DFT results

OH-terminated α-cristobalite SiO2(101) bearing 4.9 single Si–OH groups per square nanometer, surface O atom (bonded to H and Si, and to W of the adsorbate; donating an H bond to O; 0.2 Å below the adsorbate-free surface's top heavy atom) beside intact adsorbed WO2Cl2, coverage 0.61 per nm² | r²SCAN+rVV10 | O–H bond length 0.98 Å | O–Si bond length 1.66 Å | distance from surface O to the bonded W atom of the adsorbate 2.47 Å | H···O distance as donor D in D–H···O 2.16 Å
non-crystalline InGaZnO4 carrying 6.9 OH per nm² of surface, O atom (in Br2HOSn; bonded to H and Sn, and to Ga of the surface) of the adsorbed product of the step O-SnBr3* + H2O → O-SnBr2(OH)* + HBr (earlier: SnBr4 binds at O-H and loses Br as HBr), coverage 0.86 per nm² | r²SCAN+rVV10 (remark: one small patch, and a learned potential made the glass; the surface is metastable, as it has a lower form; the product may have lower forms) | O–H bond length 0.96 Å | O–Sn bond length 2.14 Å | O–Ga bond length to the surface 1.91 Å | z coordinate relative to the highest non-hydrogen atom of the slab without adsorbate 0.3 Å
OH-terminated α-Al2O3(1-102) with terminal and bridging OH densities of 4.1 and 4.1 nm⁻², respectively, surface O atom (bonded to H and Al, and to Si of the adsorbate; donating an H bond to Cl; 0.2 Å above the adsorbate-free surface's top heavy atom) beside reacted SiH2Cl2 (split into ClH2Si (on O) and Cl (on Al)), coverage 0.82 per nm² | r²SCAN+rVV10 (remark: other products may be lower) | O–H bond length 1.04 Å | O–Al bond length 1.93 Å | distance from surface O to the bonded Si atom of the adsorbate 1.65 Å | H···Cl distance as donor D in D–H···Cl 1.77 Å
clean Pt(111) surface, O atom (bonded to H and C; donating an H bond to O) of intact adsorbed hexafluoroacetylacetone (enol), coverage 0.94 per nm² | r²SCAN+rVV10 | O–H bond length 1.00 Å | O–C bond length 1.34 Å | H···O distance as donor D in D–H···O 1.65 Å | z coordinate relative to the highest non-hydrogen atom of the slab without adsorbate 2.7 Å
hydroxylated monoclinic HfO2(-111) surface (2.3 terminal OH/nm², 2.3 bridging OH/nm²), surface O atom (bonded to H and Hf, and to Ru of the adsorbate; 0.1 Å above the adsorbate-free surface's top heavy atom) beside the adsorbed product of the step Ru(dmbd)(CO)3 → Ru(dmbd)(CO)2* + CO (dmbd = 2,3-dimethylbutadiene), coverage 0.76 per nm² | r²SCAN+rVV10 (remark: the product may have lower forms) | O–H bond length 0.96 Å | O–Hf bond length 2.10 Å | distance from surface O to the bonded Ru atom of the adsorbate 2.23 Å
clean (111)-oriented Cu2O surface, surface O atom (bonded to H and 3 Cu; 0.3 Å below the adsorbate-free surface's top heavy atom) beside reacted hexafluoroacetylacetone (enol) (split into C5HF6O2 (on Cu) and H (on O)), coverage 0.81 per nm² | r²SCAN+rVV10 (remark: another termination may be more stable; the surface is metastable, as it has a lower form; includes a rearrangement of the slab; other products may be lower) | O–H bond length 0.97 Å | O-Cu bond length (min) 1.85 Å | length of the longest oxygen–copper bond 1.98 Å
clean Cu(100) surface, O atom (bonded to H and C) of intact adsorbed acetic acid, coverage 0.99 per nm² | r²SCAN+rVV10 | O–H bond length 0.99 Å | O–C bond length 1.32 Å | z coordinate relative to the highest non-hydrogen atom of the slab without adsorbate 3.0 Å
clean Co(0001) surface, O atom (bonded to H and S) of intact adsorbed MeSO3H, coverage 1.19 per nm² | r²SCAN+rVV10 (remark: at best metastable, as a reacted form is lower) | O–H bond length 1.00 Å | O–S bond length 1.57 Å | z coordinate relative to the highest non-hydrogen atom of the slab without adsorbate 3.1 Å